{"formula": "Ti2AlC MAX phase", "sg": "P63/mmc", "case": "Cl substituting for C, 1 in 8", "xc": "HSE06", "density of states within about 0.4 eV of the Fermi level [states/eV per atom]": 0.338}
{"formula": "Ir7Sc4Ge6", "sg": "Im-3m", "case": "Ge-site Si (Si(Ge)), 1 of 12 replaced", "xc": "r²SCAN", "density of states within about 0.4 eV of the Fermi level [states/eV per atom]": 0.372}
{"formula": "Zr6Hf2CN7", "sg": "P-1", "case": "Zr-site Sc (Sc(Zr)) (site 3 of 3), 1 of 12 replaced", "xc": "HSE06", "density of states within about 0.4 eV of the Fermi level [states/eV per atom]": 0.245}
{"formula": "Y8PTe4Se3", "sg": "R-3m", "xc": "PBEsol", "density of states within about 0.4 eV of the Fermi level [states/eV per atom]": 0.410}
{"formula": "TaCaAs2", "sg": "R-3m", "xc": "r²SCAN-L", "density of states within about 0.4 eV of the Fermi level [states/eV per atom]": 0.455}
{"formula": "Cu4AgNi3", "sg": "Pmm2", "xc": "r²SCAN", "density of states within about 0.4 eV of the Fermi level [states/eV per atom]": 0.801, "spin polarisation near the Fermi level [%]": -42.90, "shear modulus (Hill average) [GPa]": 63.01, "Young's modulus (Hill average) [GPa]": 168.2, "largest spin moment on one atom [μB]": 0.500, "Poisson's ratio (Hill average)": 0.334}
{"formula": "AgCo3Nb2", "sg": "Ama2", "xc": "PBEsol", "density of states within about 0.4 eV of the Fermi level [states/eV per atom]": 1.249}
{"formula": "Sr2PdNi3As4", "sg": "P-4m2", "xc": "r²SCAN", "density of states within about 0.4 eV of the Fermi level [states/eV per atom]": 0.580}
{"formula": "Nb14WRh", "sg": "Cmmm", "case": "neutral Nb vacancy (site 4 of 6), 32-atom cell", "xc": "HSE06", "density of states within about 0.4 eV of the Fermi level [states/eV per atom]": 0.938}
{"formula": "Ag13In3", "sg": "Amm2", "case": "Si substituting for In (next to 11 Ag and 1 In), 1 in 6", "xc": "r²SCAN", "density of states within about 0.4 eV of the Fermi level [states/eV per atom]": 0.257}
{"formula": "Ti5Ge2Si", "sg": "Fmmm", "case": "neutral Ge on the Ti site (Ge(Ti)) (14-fold site), 32 atoms per supercell", "xc": "PBEsol", "density of states within about 0.4 eV of the Fermi level [states/eV per atom]": 0.917}
{"formula": "Ru3WGe4", "sg": "R3", "xc": "AM05", "density of states within about 0.4 eV of the Fermi level [states/eV per atom]": 0.623}
{"formula": "PbSn3Ir4", "sg": "Imm2", "xc": "BEEF-vdW", "density of states within about 0.4 eV of the Fermi level [states/eV per atom]": 0.479, "energy of mixing from IrSn and IrPb in the P63/mmc structure [meV/atom]": 2.199}
{"formula": "Ni3Ge", "sg": "P6_3/mmc", "case": "neutral Ni on the Ge site (Ni(Ge)), 24 atoms per supercell", "xc": "HSEsol", "density of states within about 0.4 eV of the Fermi level [states/eV per atom]": 0.367, "spin polarisation near the Fermi level [%]": -25.90, "largest spin moment on one atom [μB]": 1.130}
{"formula": "GaFrP", "sg": "Immm", "case": "P-site Si (Si(P)), dopant: Si, 25%", "xc": "HSE12", "density of states within about 0.4 eV of the Fermi level [states/eV per atom]": 0.216}
{"formula": "Np2AsP", "sg": "P4/mmm", "xc": "r²SCAN", "density of states within about 0.4 eV of the Fermi level [states/eV per atom]": 0.961, "spin polarisation near the Fermi level [%]": 90.19, "largest spin moment on one atom [μB]": 3.716, "energy of mixing from NpAs and NpP in the Pm-3m structure [meV/atom]": 12.47}
{"formula": "ScRuGa3", "sg": "Pm-3m", "case": "Cd substituting for Ga (14-fold site), 1 in 18", "xc": "LDA", "density of states within about 0.4 eV of the Fermi level [states/eV per atom]": 0.398}
{"formula": "TiTaAl4", "sg": "I-4m2", "case": "Cd substituting for Al (next to 8 Al and 4 Ti), 1 in 16", "xc": "r²SCAN+SOC", "density of states within about 0.4 eV of the Fermi level [states/eV per atom]": 0.458}
{"formula": "YRuP", "sg": "P-62m", "case": "Co substituting for Ru, 1 in 9", "xc": "r²SCAN+rVV10", "density of states within about 0.4 eV of the Fermi level [states/eV per atom]": 0.346}
{"formula": "TiFe3C", "sg": "Pm-3m", "case": "Nb substituting for Ti, 1 in 8", "xc": "r²SCAN", "density of states within about 0.4 eV of the Fermi level [states/eV per atom]": 0.546}
{"formula": "ScZnGaAl", "sg": "Pmmm", "case": "neutral Al-on-Sc antisite, 32-atom cell", "xc": "r²SCAN", "density of states within about 0.4 eV of the Fermi level [states/eV per atom]": 0.325}
{"formula": "MoW2Ta", "sg": "Fm-3m", "xc": "PBEsol", "density of states within about 0.4 eV of the Fermi level [states/eV per atom]": 0.446}
{"formula": "Ba2Sr3Ca4", "sg": "C2/m", "case": "neutral Sr vacancy (next to 3 Ba, 7 Ca and 2 Sr), 36-atom cell", "xc": "optPBE-vdW", "density of states within about 0.4 eV of the Fermi level [states/eV per atom]": 1.482}
{"formula": "NiCoPt2Fe6Mn6", "sg": "I4mm", "xc": "TASK", "density of states within about 0.4 eV of the Fermi level [states/eV per atom]": 0.663, "spin polarisation near the Fermi level [%]": -62.60, "largest spin moment on one atom [μB]": 3.882}
{"formula": "Au6Ag5Ge", "sg": "Immm", "case": "neutral Ag-on-Au antisite (next to 6 Ag, 4 Au and 2 Ge), 36-atom cell", "xc": "vdW-DF-C09", "density of states within about 0.4 eV of the Fermi level [states/eV per atom]": 0.301}
{"formula": "NbZr3Te8", "sg": "R-3m", "xc": "r²SCAN+D3(BJ)", "density of states within about 0.4 eV of the Fermi level [states/eV per atom]": 0.418}
{"formula": "CrMgO3", "sg": "R-3", "case": "Cr-site Ga (Ga(Cr)), 1 of 8 replaced", "xc": "HSE06", "density of states within about 0.4 eV of the Fermi level [states/eV per atom]": 0.000, "net spin moment of the cell [μB]": 13, "largest spin moment on one atom [μB]": 1.748}
{"formula": "GaCo3Sc2", "sg": "R-3m", "xc": "r²SCAN", "density of states within about 0.4 eV of the Fermi level [states/eV per atom]": 1.202}
{"formula": "AlZnIr2Mn2Ti2", "sg": "P-4m2", "case": "neutral Ti vacancy (V(Ti)) (site 2 of 2), 32 atoms per supercell", "xc": "PBEsol", "density of states within about 0.4 eV of the Fermi level [states/eV per atom]": 0.710, "spin polarisation near the Fermi level [%]": -41.37, "net spin moment of the cell [μB]": 14.94, "largest spin moment on one atom [μB]": 3.068}
{"formula": "MgY2AlN", "sg": "P4/mmm", "case": "neutral Mg-on-Y antisite, 40-atom cell", "xc": "HSE12s", "density of states within about 0.4 eV of the Fermi level [states/eV per atom]": 0.173}
{"formula": "PtSeTe", "sg": "C2/m", "case": "Pt-site In (In(Pt)) (next to 6 Se), dopant: In, 12.5%", "xc": "r²SCAN+D3(BJ)", "density of states within about 0.4 eV of the Fermi level [states/eV per atom]": 0.237}
{"formula": "CuNiYMg", "sg": "F-43m", "xc": "rMS-RPBEl", "density of states within about 0.4 eV of the Fermi level [states/eV per atom]": 0.659}